Computed values

| compound | symmetry | functional | result | measured |
|---|---|---|---|---|
| LiMg2InS4 | Pmn21 | DFT-HSE06 | calculated minimum direct energy gap 3.87 eV | - |
| lithium cerium copper phosphide LiCeCuP₂ | P3m1 | DFT-HSE06 | calculated minimum direct energy gap 1.46 eV | - |
| MoCl4 | P-31m | r²SCAN+U+rVV10 | calculated minimum direct energy gap 1.03 eV | - |
| 3R-CuInO₂ | - | DFT-HSE06 | calculated minimum direct energy gap 2.64 eV | - |
| PdTeBr8 | C2/m | DFT-HSE06 | calculated minimum direct energy gap 1.57 eV | - |
| monoclinic AlNbO4 | C2/m | DFT-HSE06 | calculated minimum direct energy gap 5.37 eV | - |
| Mg4HgS5 | P-3m1 | r²SCAN+rVV10 | calculated minimum direct energy gap 1.76 eV | - |
| yttrium scandium oxide Y₅ScO₉ | Cm | DFT-HSE06 | calculated minimum direct energy gap 5.71 eV | - |
| scandium tungsten nitride ScWN₃ | R3c | DFT-HSE06 | calculated minimum direct energy gap 2.51 eV | - |
| strontium calcium germanide SrCaGe | Pnma | DFT-HSE06 | calculated minimum direct energy gap 0.67 eV | - |
| H1 O1 Rb1 | Cmc2₁ | DFT-r2SCAN | calculated minimum direct energy gap 4.33 eV | - |
| strontium iridium oxide Sr₄IrO₇ | P4̄2₁m | DFT-r2SCAN | calculated minimum direct energy gap 0.94 eV | - |
| PdTeS | P21 | r²SCAN+rVV10 | calculated minimum direct energy gap 0.80 eV | - |
| CsLiSi2 | I-42d | DFT-HSE06 | calculated minimum direct energy gap 2.44 eV | - |
| Mn2 N3 P1 | Imm2 | r²SCAN+rVV10 | calculated minimum direct energy gap 1.52 eV | - |
| normal spinel Mg2TiO4 | Fd-3m | DFT-HSE06 | calculated minimum direct energy gap 6.40 eV; D_calc 3.64 g/cm^3 | density = 3520 kg/m³, or 3.52 g/cm³ (cubic) |